Simulation summary

- hydroxylated α-Al2O3(0001), with 15.3 bridging OH per nm², F atom (in F5W; bonded to W) of the adsorbed product of the step O-H* + WF6 → O-WF5* + HF, coverage 0.73 per nm²: r²SCAN on r²SCAN+rVV10 geometries (remark: the product may have lower forms; less sure, as electrons probably drifted into a level that the hole pulls down) Bader charge on F in the core-hole state, including the charge of the hole 0.05 e, change in adsorbate Bader electron population from the ground state to the core-hole state (overestimates electron transfer) 0.32
- 4H-SiC (P63mc, No. 186), (Cl_C + H_i) complex, 4H polytype, charge +2, Cs symmetry, local vibrational mode: the 2nd highest of 3, a bend or wag of H across its bond to Si: PBEsol at r²SCAN's lattice (remark: the structure may be metastable in r2SCAN) ν_harm 1352 cm^-1
- dissociation of adsorbed CH3CC into adsorbed CH2CC and H on Mo/N-terminated β-Mo2N(001): rev-vdW-DF2 (remark: this method missed its lab check) activation energy from the adsorbed reactant 0.37 eV
- beta-Si3N4, (Mg_Si + O_i) complex, in its lowest form at each charge: r²SCAN (remark: the supercell may bias an open shell's anisotropy; not checked against measurements) lowest principal value of the force dipole tensor at defect charge q = -1, Fermi level at the top of the valence band (positive when it dilates the crystal) 15.3 eV, P_2 (principal elastic dipole components ordered P_1 ≤ P_2 ≤ P_3, positive = expansive), q = -1, E_F = E_VBM 19.1 eV, maximum principal elastic dipole, charge -1, E_F − E_VBM = 0 (positive for expansion) 23.2 eV